VMn4H5 in I4/m
functional: r2SCAN
G-modulus: 65 GPa
elastic modulus: 165 GPa

Mg4O5Sn in I4
functional: r2SCAN+rVV10
heat of formation: -2.48 eV/atom